Formula	Symmetry	System	Method	Remark	Result
F-43m 3C-SiC with Sb impurities filling 3.12% of the C sites (N_Sb = 1.5×10²¹ cm⁻³)	-	neutral dopants in a periodic supercell, undoped r2SCAN lattice parameters, without SOC	TASK on r2SCAN geometries	not checked against measurements	dopant scattering potential for electrons (rms matrix element times cell volume, between states 1.44 Å⁻¹ apart and 0.00 eV from the band edge) 150 eV Å³
zinc-blende gallium(III) phosphide	-	Ge$_{\mathrm{P}}$, -1 charge state, excluding phonon scattering by free carriers	HSE06 (partly with r2SCAN force constants) + T-matrix and Boltzmann transport	the same calculation in r2SCAN missed its lab check on dopants that give free carriers; the defect's scattering is probably a little low	lattice thermal conductivity at 300 K (1e17 defects/cm³) 114 W/(m K); lattice thermal conductivity at 300 K (1e18 defects/cm³) 112 W/(m K); lattice thermal conductivity at 300 K (1e19 defects/cm³) 101 W/(m K); lattice thermal conductivity at 300 K (1e20 defects/cm³) 64.2 W/(m K); lattice thermal conductivity at 300 K (1e21 defects/cm³) 30.0 W/(m K)
polar o-phase (Pca21) ZrO$_2$ (111) film with 3 layers of metal ions and vacuum on both sides	-	c as polar axis, positive polar surface functionalized with OH⁻ and negative one with H⁺, areal density 1 per 46 Å² each	r2SCAN on r2SCAN+rVV10 geometries	not checked against measurements; sensitive to the arrangement of H	vacuum level at the polarization's positive face minus that at its negative face 0.34 eV
rutile titania	-	Zn$_{\mathrm{Ti}}$, charge -2, atom: O with 2 Ti at 1.87 to 1.88 Å and 1 Zn at 2.07 Å, 2.1 Å from the defect	HSE06 ΔSCF on r2SCAN geometries	such values missed their lab check	core-level O 1s binding-energy shift (relative to the perfect crystal) -0.25 eV
TiN(111)/o-Hf$_{0.5}$Zr$_{0.5}$O$_2$/TiN(111) capacitor with 5.6 excess O atoms/nm²	-	C on O's site (1.4 Å outside the electrode's outer plane that the polarization points away from; nearest its centre are C at 0.0 Å, Ti at 2.1 Å and Ti at 2.1 Å) in a stack	PBEsol on r2SCAN geometries	atoms' shifts narrowly missed their lab check; one small model of the interface; the oxide has a head-to-head domain wall	initial-state Ti 2p binding-energy shift caused by the defect (one atom 2.1 Å from the defect's centre, the lower in value of 2 sorts there) -0.25 eV; initial-state Ti 2p binding-energy shift caused by the defect (one atom 2.1 Å from the defect's centre, the higher in value of 2 sorts there) -0.11 eV; initial-state Zr 3d binding-energy shift caused by the defect (one atom 2.2 Å from the defect's centre) -0.79 eV; initial-state Ti 2p binding-energy shift caused by the defect (one atom 2.2 Å from the defect's centre) -0.09 eV; initial-state Zr 3d binding-energy shift caused by the defect (one atom 2.8 Å from the defect's centre) -0.02 eV; initial-state O 1s binding-energy shift caused by the defect (one atom 2.9 Å from the defect's centre) -0.16 eV
amorphous In-Ga-Zn oxide (In:Ga:Zn = 4:1:1)	-	O atom (of a hydroxyl; neighbours In at 2.12 Å (which has 6 O), In at 2.20 Å (6 O), In at 2.38 Å (6 O); H at 0.984 Å; 0.98 Å from the defect) at interstitial H (charge +1; as a hydroxyl; nearest metals In at 2.7 Å, In at 2.7 Å, In at 2.8 Å, In at 3.0 Å and In at 3.1 Å)	LAK with a full core hole on r2SCAN geometries	such values missed their lab check; a learned potential made the glass; the structure isn't a minimum in HSE06; includes a lasting rearrangement of the glass	shift of the onset of the O K-edge absorption (relative to the same atom without the defect) 2.03 eV; shift of the centroid of the O K-edge absorption (relative to the same atom without the defect) 1.29 eV
Al(C$_2$H$_5$)$_3$Cl* + Rh(CO)$_2$* → Al(C$_2$H$_5$)$_2$Cl* + Rh(C$_2$H$_5$)(CO)$_2$* on RhAl(110) (Al/Rh termination)	-	-	harmonic transition-state theory on r2SCAN+rVV10//rev-vdW-DF2	the same calculation in rev-vdW-DF2 missed its lab check on barriers; only an estimate, as no saddle converged	log10 of the forward rate constant in s⁻¹ (200 °C, per site at unit coverages) 6.0; log10 of the forward rate constant in s⁻¹ (300 °C, per site at unit coverages) 7.2; log10 of the forward rate constant in s⁻¹ (400 °C, per site at unit coverages) 8.0; log10 of the backward rate constant in s⁻¹ (300 °C, per site at unit coverages) 2.7
TiO$_2$/SiO$_2$ superlattice (rutile phase, (110) stacking)	-	2 and 2 cation planes in turn, stress-free, space group Pma2, the ideal rutile cell's axes a ≤ b	DFT-PBEsol	the same calculation in PBEsol on the r2SCAN+rVV10 structure missed its lab check	optical permittivity along a 5.28; optical permittivity along b 5.28; optical permittivity along c 6.36
the gas-phase dissociative ionization e⁻ + CH3CF2 → CH3CF + F⁺ + 2 e⁻	-	parent molecule: 1,1-difluoroethyl radical	B2GP-PLYP-D3(BJ)//ωB97X-D3(BJ)	not checked against measurements	thermochemical threshold energy at 0 K 22.07 eV
fluorinated α-Al$_2$O$_3$(0001), θ(F) = 15.3 nm⁻²	-	ligand transfer F* + AlCl(CH3)2 → Cl* + AlF(CH3)2, which hands Cl to a top Al atom (originally bonded to 3 O and 3 F), 1.37 nm² surface cell	ωB97M-V//r2SCAN+rVV10	not checked against measurements	adsorption energy before reaction (negative if bound) -0.43 eV; reaction energy (from the separated reactants to the separated products, in the surface's lowest form found) 0.85 eV
gaseous ZnMe2(NH3)⁺	-	doublet, cation of: amminedimethylzinc	ωB97X-D3(BJ)	-	zero-point energy 2.930 eV
r-TiO$_2$ (rutile phase)	-	(100) film clamped to the lattice of SnO2, space group Pnn2, the ideal rutile cell's axes	DFT-PBEsol	the same calculation in PBEsol on the r2SCAN+rVV10 structure missed its lab check	optical permittivity along a 6.55; optical permittivity along b 7.35; optical permittivity along c 6.67
Ta4N5	I4/m	Cu on N's site, the lowest of the inequivalent sites	PBEsol on r2SCAN geometries	not checked against measurements	solution energy (against bulk Cu and N2) 3.70 eV
interstitial H near the interface of amorphous ZrO2 on amorphous Al2O3	-	2.8 Å into the amorphous ZrO2 from interface 1, bonded to 1 O at charge +1, bonded to 2 Zr at charge -1	DFT (r2SCAN)	one site in one model; shallow levels aren't counted; its depth differs with its charge	stable charge with the Fermi level at the VBM of amorphous ZrO2 1 e; stable charge with the Fermi level at the CBM of amorphous ZrO2 -1 e
gas-phase reaction Rh(Me-amd)(CO)2 → Rh(Me-amd)(CO) + CO	-	Me-amd: N,N'-dimethylacetamidinate	RPBE//PBE0-D3(BJ)	not checked against measurements	reaction enthalpy at 298 K 204.6 kJ/mol
Pt adatom on free-standing single-layer hexagonal BN with a four-atom vacancy (one N plus its three nearest neighbours) whose 6 rim atoms are singly H-terminated	-	-	rev-vdW-DF2 on r2SCAN+rVV10 geometries	the same calculation in r2SCAN+rVV10 missed its lab check	binding energy (at its deepest site, against the free atom, positive if bound) 2.01 eV; energy relative to the free atom (at the transition state for passing through) -0.94 eV; energy relative to an adatom on the pristine sheet (at its deepest site) -0.23 eV; energy relative to an adatom on the pristine sheet (at the transition state for passing through) 0.84 eV